Calculations on Ti8CdCu3 intermetallic (space group C2/m) (+2.4% uniaxial strain along [001]) with vdW-DF-cx yield a N(E) within ~0.4 eV of EF of 0.922 states/eV per atom.

Calculations on Cr3Te2Se2 (space group C2/m) (spins ferromagnetic) with HSE06 yield a N(E) within ~0.4 eV of EF of 0.203 states/eV per atom, a spin polarisation in the vicinity of the Fermi level of 99.90 % and a maximum local spin moment of 3.637 Bohr magnetons.

With LDA, we obtain for aluminum indium bismuth selenide (AlInBi4Se8) (space group P2/m) (+2% uniaxial strain along [100]) a N(E) within ~0.4 eV of EF of 0.383 states/eV per atom.

With MS0, we obtain for Zr3TiSb2As2 (space group P-6m2) (P3m1 order with 15% unlike pairs) (remark: doubtful: a label or description may not fit the structure that was computed) a N(E) within ~0.4 eV of EF of 0.358 states/eV per atom.

Calculations on Cu4Sn2Te5S (space group Cm) with LDA yield a N(E) within ~0.4 eV of EF of 0.603 states/eV per atom.

With HSE06+D3(BJ), we obtain for molybdenum niobium tin sulfide (Mo2NbSnS8) (space group Amm2) a N(E) within ~0.4 eV of EF of 0.245 states/eV per atom.

With HSE06, we obtain for CoIn2 (space group Fddd) a N(E) within ~0.4 eV of EF of 0.448 states/eV per atom.

Calculations on T′-type La3Ni2O6 with r2SCAN (remark: doubtful: two programs disagree under PBEsol) yield a N(E) within ~0.4 eV of EF of 0.197 states/eV per atom.

Calculations on zirconium ruthenium cobalt germanide (ZrRuCoGe) (space group P4/nmm) with PBEsol yield a N(E) within ~0.4 eV of EF of 0.539 states/eV per atom and an E − E(F-43m ordering) of -56.39 meV/atom.

With WC, we obtain for Ge3Si2C (space group P3m1) a N(E) within ~0.4 eV of EF of 0.134 states/eV per atom.

Calculations on ZrIrCuAl intermetallic (space group P-43m) with PBEsol yield a N(E) within ~0.4 eV of EF of 0.572 states/eV per atom and an E − E(F-43m ordering) of 65.53 meV/atom.

With r2SCAN, we obtain for Co4IrPtNi2Al8 (space group Fmm2) (on the lattice of Ru4IrPtNi2Al8) a N(E) within ~0.4 eV of EF of 0.319 states/eV per atom, a spin polarisation in the vicinity of the Fermi level of 15.12 % and a maximum local spin moment of 1.066 Bohr magnetons.

With r2SCAN, we obtain for chromium hafnium tantalum carbide (Cr3Hf2Ta3C8) (space group P2/m) (+1.5% uniaxial strain along [001]) a N(E) within ~0.4 eV of EF of 0.316 states/eV per atom, a spin polarisation in the vicinity of the Fermi level of 38.36 % and a maximum local spin moment of 2.419 Bohr magnetons.

Calculations on Co2NiIr2Al5 (space group P-1) with r2SCAN yield a N(E) within ~0.4 eV of EF of 0.398 states/eV per atom.

With r2SCAN+D3(BJ), we obtain for Ta2Mo2S7Te (space group P3m1) (+1% uniaxial strain along [1-100]) a N(E) within ~0.4 eV of EF of 0.348 states/eV per atom, a strain energy of 1.056 meV/atom and a uniaxial stress (tension positive) of 1.858 GPa.

Calculations on HfSn2PtTe8 (space group P2/m) with SCAN yield a N(E) within ~0.4 eV of EF of 0.373 states/eV per atom.

With PBEsol, we obtain for niobium tin gold carbide (Nb8Sn3AuC4) (space group Imm2) (at 6 GPa) a N(E) within ~0.4 eV of EF of 0.486 states/eV per atom.

With LDA, we obtain for LiNbIrAl intermetallic (space group P-42m) a N(E) within ~0.4 eV of EF of 0.262 states/eV per atom.

With LDA, we obtain for Ru7Si2O12 (space group C2/c) (on the lattice of Fe7Si2O12) a N(E) within ~0.4 eV of EF of 0.713 states/eV per atom and a maximum local spin moment of 0.003 Bohr magnetons.

With r2SCAN+rVV10, we obtain for Cr3W6Mo2 intermetallic (space group C2/m) a N(E) within ~0.4 eV of EF of 0.618 states/eV per atom.

With PBEsol, we obtain for Ti3Nb2V2N7 (space group R3m) a N(E) within ~0.4 eV of EF of 0.568 states/eV per atom.

With HSE06, we obtain for lanthanum manganese platinum arsenide (La2MnPt3As4) (space group P-4m2) (spins alternating (100) planes) a N(E) within ~0.4 eV of EF of 0.241 states/eV per atom and a maximum local spin moment of 4.249 Bohr magnetons.

With HSEsol, we obtain for Ti4Mn2Rh4Au2Al3Ga (space group Fmm2) (+3% uniaxial strain along [010]) a N(E) within ~0.4 eV of EF of 0.256 states/eV per atom.

Calculations on RhNiPt2Al4 intermetallic (space group Imm2) with PBEsol yield a N(E) within ~0.4 eV of EF of 0.423 states/eV per atom.